ZnSnAs2 (zinc tin arsenide) (space group P3m1), (11-20) facet, 4.2 Å film by LDA => ionization energy 5.45 eV
monoclinic InGaO3(001), 11.8 Å film by PBEsol => ionization energy 6.57 eV
In3P2As(100) (space group I-4m2), 4.3 Å film by HSE06@PBE => ionization energy 5.62 eV
hexagonal diamond Sn (space group P63/mmc), (0001) surface, 11.6 Å film, hydrogen-capped by r2SCAN+D3(BJ) => ionization energy 4.67 eV
InGaSb2 (indium gallium antimonide) (space group P3m1), (11-20) facet, 4.5 Å film by HSEsol => ionization energy 5.51 eV
Ge5Si2C (space group P3m1), (11-20) surface, 9.4 Å film by r2SCAN => ionization energy 4.96 eV
Hg2STe(11-20) (space group R3m), 6.6 Å film by AM05 => ionization energy 5.06 eV
HfZrO4 (space group P21), (001) surface, 15.6 Å film by PBE0@PBE => ionization energy 6.12 eV